Calculated properties

r²SCAN+rVV10 gives the etch step *HfF2 + *O + HF(g) + HF(g) → *HfF2-F + *O-H + HF(g) (HF splitting its H-F bond over HfF2 and O, with a second HF as the proton's relay) on fluorinated monoclinic HfO2(001), with 7.6 bridging F per nm² (1.06 nm² cell) (remark: the surface is metastable, as it has a lower form) a length of the new Hf-F bond in the product of 1.92 Å and a length of the new O-H bond in the product of 0.97 Å.